Calculated properties

compound & space group & theory & formation energy [eV per atom] \\
\hline
C2H5FeN2O2S & P21/c & r2SCAN+rVV10 & -0.22 \\